Computed values

- InAl4Sb5 in P1, neutral Al vacancy (site 4 of 4), 30-atom cell, from the pure elements: AM05 (remark: doubtful: it includes the strain energy of another functional's geometry) formation energy E_f 1.64 eV
- TiMg2SiO6 in Cm, monoclinic, neutral Mg-site vacancy (6-fold site), relative to the pure elements, supercell of 30 atoms: DFT (PBEsol) (remark: doubtful: it includes the strain energy of another functional's geometry) formation energy E_f 8.10 eV
- ordered Mg0.5Zn0.5O in Pmn21, orthorhombic, neutral O-site vacancy (next to 3 Mg and 1 Zn), +2% biaxial strain in the (001) plane (hexagonal {0001}), 32-atom supercell, referenced to the pure elements: SevenNet-0 (machine-learned potential) formation energy E_f 6.12 eV
- Li-Ga compound LiGa in Fd-3m, cubic, neutral Ga antisite on the Li site, in the lithium-rich limit, using a cell of 32 atoms: DFT (PBEsol) formation energy E_f 1.74 eV